Computed values

formula & theory & remark & reaction energy (each species adsorbed separately) [eV] \\
\hline
the reaction Ru(CH3C(O)CHC(CH2)O)* → Ru* + CH3C(O)CHC(CH2)O* on Ru(10-15) & r2SCAN+rVV10//rev-vdW-DF2 & this method puts whole depositions too far uphill & 0.30 \\
reaction MoCpN* → MoN* + (Cp)* on Mo(110) & optB88-vdW//rev-vdW-DF2 & this method puts whole depositions too far uphill & 0.32 \\